Computed values

H2 on Cl-precovered Mo(110) (8.9 Cl/nm²), A = 1.12 nm² / rev-vdW-DF2 (remark: a rough estimate, and no saddle) / energy to press the molecule through the layer, relative to the gas: 0.50 eV